Computed values

amorphous Si3N4 with 4.3 NH2 and 4.3 NH per nm², (cyclopentadienyl)tris(dimethylamido)hafnium adsorbed on a full inhibitor layer of trichloro(propyl)silane (bound by Si(nPr)Cl3 + H* → SiC3H7Cl2* + HCl; 2.6 per nm²), 1.16 nm² cell by r²SCAN+rVV10 (remark: not checked against measurements; one patch of a glass that a learned potential made; the slab has a lower form) => molecular ΔE_ads (negative for binding) -0.79 eV
Cu(111) (clean surface), (cyclopentadienyl)tris(dimethylamido)hafnium adsorbed on a full inhibitor layer of butylamine (bound by BuNH2 → C4H10N* + ½ H2; 6.1 per nm²), cell footprint 1.48 nm² by r²SCAN+rVV10 (remark: not checked against measurements) => molecular ΔE_ads (negative for binding) -0.48 eV
amorphous SiO2 with 4.1 OH/nm², RuO4 adsorbed, cell footprint 1.45 nm² by ωB97M-V//r²SCAN+rVV10 (remark: not checked against measurements; one patch of a glass that a learned potential made; the slab has a lower form) => molecular ΔE_ads (negative for binding) -0.62 eV
Ru(0001) (clean surface), HfCl4 adsorbed on a full inhibitor layer of pentanenitrile (bound by BuCN → C5H8N* + ½ H2; 2.5 per nm²), less one molecule per cell,, cell footprint 1.57 nm² by optB88-vdW//r²SCAN+rVV10 (remark: not checked against measurements) => molecular ΔE_ads (negative for binding) -3.14 eV
hydroxylated m-ZrO2(-111) with 4.5 bridging OH/nm², (dimethylamino)trimethylsilane adsorbed, cell footprint 1.33 nm² by r²SCAN+rVV10 (remark: not checked against measurements; includes a rearrangement of the surface) => molecular ΔE_ads (negative for binding) -1.12 eV
bare TiN(100), MoCl5 adsorbed on a full inhibitor layer of CF3COOH (bound by CF3COOH → C2O2F3* + ½ H2; 5.6 per nm²), 1.78 nm² cell by rev-vdW-DF2//r²SCAN+rVV10 (remark: not checked against measurements) => molecular ΔE_ads (negative for binding) -0.29 eV
Cu2O(100) with 5.6 bridging OH/nm² (model of native copper oxide), bis(ethylcyclopentadienyl)ruthenium adsorbed on a full inhibitor layer of butylphosphonic acid (bound by BuPO3H2 + OH* → PC4H10O3* + H2O; 5.6 per nm²), cell footprint 1.43 nm² by rev-vdW-DF2//r²SCAN+rVV10 (remark: not checked against measurements; crowded by its periodic images) => molecular ΔE_ads (negative for binding) -0.46 eV
Mo(110) (clean surface), Mo(CO)6 adsorbed on a full inhibitor layer of trimethoxy(propyl)silane (bound by Si(nPr)(OMe)3 → SiC5H13O2* + CH2O* + ½ H2; 2.0 per nm²), less one molecule per cell,, cell footprint 1.54 nm² by rev-vdW-DF2//r²SCAN+rVV10 (remark: not checked against measurements; the adsorbed molecule has taken so much charge that it has all but reacted; the inhibitors move aside, over an unknown barrier) => molecular ΔE_ads (negative for binding) -4.97 eV
W(110) (clean surface), bis(tert-butylimido)bis(dimethylamido)molybdenum adsorbed on a full inhibitor layer of bis(dimethylamino)dimethylsilane (bound by SiMe2(NMe2)2 → SiC4H12N* + C2H6N*; 1.3 per nm²), less one molecule per cell,, cell footprint 1.48 nm² by r²SCAN+rVV10 (remark: not checked against measurements) => molecular ΔE_ads (negative for binding) -1.12 eV
amorphous HfO2 with 6.7 OH per nm², bis(ethylcyclopentadienyl)ruthenium adsorbed on a full inhibitor layer of butylphosphonic acid (bound by BuPO3H2 + OH* → PC4H10O3* + H2O; 3.3 per nm²), 1.19 nm² cell by optB88-vdW//r²SCAN+rVV10 (remark: not checked against measurements; one patch of a glass that a learned potential made) => molecular ΔE_ads (negative for binding) -1.06 eV
amorphous Al2O3 with 7.2 OH per nm², trimethylaluminium adsorbed on a full inhibitor layer of bis(dimethylamino)dimethylsilane (bound by SiMe2(NMe2)2 + H* → SiC4H12N* + C2H7N; 1.8 per nm²), 1.11 nm² cell by rev-vdW-DF2//r²SCAN+rVV10 (remark: not checked against measurements; one patch of a glass that a learned potential made; the slab has a lower form) => molecular ΔE_ads (negative for binding) -1.48 eV
amorphous TiO2 with 4.1 OH per nm², MoO2Cl2 adsorbed on a full inhibitor layer of trimethoxy(propyl)silane (bound by Si(nPr)(OMe)3 + H* → SiC5H13O2* + CH4O; 2.0 per nm²), 1.46 nm² cell by optB88-vdW//r²SCAN+rVV10 (remark: not checked against measurements; one patch of a glass that a learned potential made) => molecular ΔE_ads (negative for binding) -1.43 eV
amorphous Ta2O5 with 4.7 OH/nm², HfCl4 adsorbed on a full inhibitor layer of acetylacetone (enol) (bound by Hacac + OH* → C5H7O2* + H2O; 3.1 per nm²), less one molecule per cell,, cell footprint 1.27 nm² by ωB97M-V//r²SCAN+rVV10 (remark: not checked against measurements; one patch of a glass that a learned potential made; the slab has a lower form) => molecular ΔE_ads (negative for binding) -2.71 eV